GGA-PBE gives Zn<sub>2</sub>Pb<sub>4</sub>SeTe<sub>5</sub> (Pm) (ε_[100] = +0.5%, uniaxial) (remark: doubtful) a conduction-band effective mass of 0.34 m_0.
GGA-PBE gives ZnMgSSe (P3m1) (+1% (0001) biaxial strain) (remark: without LO-TO splitting) a highest phonon wavenumber at q = 0 (without LO–TO splitting) of 329 cm^-1.
DFT-LDA predicts that 2H-SnS2 (P-3m1) (-2.4% biaxial strain in the (0001) plane) has an elastic strain energy of 12.88 meV per atom and an avg. in-plane stress (+ = tension) of -4.166 GPa.
PBE0@PBE predicts that a 2D form of Sn<sub>4</sub>ZrHfS<sub>12</sub> has a theoretical band-gap energy of 2.6 eV.
GFN1-xTB (tight binding) gives HfTi<sub>3</sub>CN<sub>3</sub> (R3m) (+4.5% (0001) biaxial strain) an elastic strain energy of 44.67 meV per atom and an avg. in-plane stress (+ = tension) of 15.09 GPa.
GGA-PBE predicts that ZnY<sub>2</sub>O<sub>4</sub> (R3m) has a theoretical band-gap energy of 2.3 eV.
GGA-PBE predicts that Zn<sub>2</sub>Ta (Fd-3m) (lattice fixed to that of HfZn<sub>2</sub>) has a Fermi-level density of states of 0.468 states/eV per atom, a Hill shear modulus of 64.08 GPa, a VRH-averaged elastic modulus E of 156.2 GPa, an elastic constant C<sub>11</sub> of 188.3 GPa, an elastic constant C<sub>12</sub> of 44.80 GPa and an elastic constant C<sub>44</sub> of 59.42 GPa.
PET-OMat-S (machine-learned potential) gives Ni<sub>3</sub>SeO<sub>6</sub> (R3) (+0.5% (10-10) biaxial strain) (remark: not the ground state) an average volume per atom of 10 Å3/atom.
DFT-LDA gives Ge<sub>3</sub>Si<sub>5</sub> (P3m1) an average volume per atom of 21 Å3/atom.
GGA-PBE gives Ti<sub>3</sub>SrBa<sub>2</sub>O<sub>9</sub> (Cmmm) (remark: without LO-TO splitting) a highest phonon wavenumber at q = 0 (without LO–TO splitting) of 713 cm^-1.
r2SCAN+D3(BJ) predicts that Mo<sub>3</sub>TaS<sub>7</sub>Te (Cm) (-1% (100) biaxial strain) has an a of 25.77 Å, a unit cell dimension b of 3.225 Å, a unit cell dimension c of 5.576 Å, a ρ of 6.023 g cm⁻³, a mean nearest-neighbor separation of 2.430 Å and a minimum distance from S to its nearest neighbors of 2.389 Å.
GGA-PBE predicts that Au2AgSn2 (P3m1) has an E<sub>form</sub> of 0.0 eV per atom.